Computed values

According to DFT (PBEsol), an ultrathin sheet of PbSnSSe has an energy of mixing from Sn2SSe and Pb2SSe as such sheets of -0.503 meV/atom.